metal-ferroelectric-metal stack of (001)-oriented P4mm PbTiO3 and Pt(001) electrodes at zero bias, 25 cation planes thick, ending in PbO, fcc Pt strained to fit the film, abrupt single-domain model by LDA on r2SCAN+rVV10 geometries (remark: the same calculation in r2SCAN+rVV10 missed its lab check; includes any change in the interface's bonding) => change in the interfacial barrier E_C − E_F on ferroelectric switching (P away from minus toward the electrode) 0.34 eV
a shorted capacitor of wurtzite GaN (0001) between Pt(111) electrodes, 8 cation planes thick, fcc Pt strained to fit the film, abrupt single-domain model by PBEsol on r2SCAN+rVV10 geometries (remark: the same calculation in r2SCAN+rVV10 missed its lab check; includes any change in the interface's bonding) => change in the interfacial barrier E_C − E_F on ferroelectric switching (P away from minus toward the electrode) -0.08 eV
a shorted capacitor of polar (Pca21) Hf0.5Zr0.5O2 (001) between Si-ended CoSi2(001) electrodes, 10 cation planes thick, ordered alloy, fluorite-type CoSi2 strained to fit the film, abrupt single-domain model, polarization counted from cubic fluorite by PBEsol with a finer k-mesh on r2SCAN+rVV10 geometries (remark: the same calculation in r2SCAN+rVV10 missed its lab check; the electrode is strained by up to 5.1%; includes any change in the interface's bonding) => change in the interfacial barrier E_C − E_F on ferroelectric switching (P away from minus toward the electrode) 0.02 eV
a shorted capacitor of wurtzite Al0.67Sc0.33N (0001) between V-ended VN(111) electrodes, 8 cation planes thick, ordered alloy with zigzag chains of the rarer cation, rock-salt VN strained to fit the film, abrupt single-domain model by RPBE on r2SCAN+rVV10 geometries (remark: the same calculation in r2SCAN+rVV10 missed its lab check; an electrode reconstructed; includes any change in the interface's bonding) => change in the interfacial barrier E_C − E_F on ferroelectric switching (P away from minus toward the electrode) -0.73 eV
ferroelectric Pca2_1 HfO2(001) film sandwiched between B-terminated TiB2(0001) electrodes under short-circuit conditions, thickness 8 cation planes, AlB2-structured TiB2 strained in plane to the ferroelectric, atomically sharp interfaces, monodomain, polarization with respect to the cubic fluorite phase by PBEsol on r2SCAN+rVV10 geometries (remark: the same calculation in r2SCAN+rVV10 missed its lab check; includes any change in the interface's bonding) => change in the interfacial barrier E_C − E_F on ferroelectric switching (P away from minus toward the electrode) -0.47 eV
a shorted capacitor of polar (Pca21) HfO2 (111) between Al(111) electrodes, 6 cation planes thick, fcc Al strained to fit the film, abrupt single-domain model, polarization counted from cubic fluorite by TASK on r2SCAN+rVV10 geometries (remark: the same calculation in r2SCAN+rVV10 missed its lab check; includes any change in the interface's bonding) => change in the interfacial barrier E_C − E_F on ferroelectric switching (P away from minus toward the electrode) -0.22 eV
shorted FeCAP made of (001)-oriented Pca21 Hf0.5Zr0.5O2 and W(110) electrodes, 8 cation planes thick, ordered alloy, bcc W strained to fit the film, abrupt single-domain model, polarization counted from cubic fluorite, with Al in place of all the outermost cations and 1/2 O removed for each outermost cation at its top interface, at the top electrode by PBEsol on r2SCAN+rVV10 geometries (remark: the same calculation in r2SCAN+rVV10 missed its lab check; includes any change in the interface's bonding) => change in the interfacial barrier E_C − E_F on ferroelectric switching (P away from minus toward the electrode) 0.86 eV
wurtzite-phase Al0.67Sc0.33N (0001) layer between two grounded Si-terminated NiSi2 (111) contacts, 8 cation planes thick, ordered alloy with zigzag chains of the rarer cation, fluorite-type NiSi2 strained to fit the film, abrupt single-domain model by RPBE on r2SCAN+rVV10 geometries (remark: the same calculation in r2SCAN+rVV10 missed its lab check; includes any change in the interface's bonding) => change in the interfacial barrier E_C − E_F on ferroelectric switching (P away from minus toward the electrode) -0.10 eV